DFT-r2SCAN gives MgPtIn in P-62m a mean Bader charge (Mg) of 1.61 e, a mean Bader charge (Pt) of -1.90 e and a mean Bader charge (In) of 0.30 e.